Simulation summary

formula	system	theory	remark	W 4f7/2 binding energy (referenced to the Fermi level, calibrated to one measured line) [eV]	W 4f7/2 relative binding energy (substrate line set to zero) [eV]	W 4f7/2 CLS in the initial-state approximation, relative to the substrate peak [eV]	W 4f7/2 core-level shift from the substrate line (final-state part only) [eV]
bare W(110)	surface W atom (bonded to 10 W, and to Al of the adsorbate; level with the adsorbate-free surface's top heavy atom) beside intact adsorbed AlMe2(OiPr), coverage 0.88 per nm²	r2SCAN ΔSCF on r2SCAN+rVV10 geometries	its lab check passed, but had no case like this; at best metastable, as a reacted form is lower	31.01	-0.38	-0.25	-0.13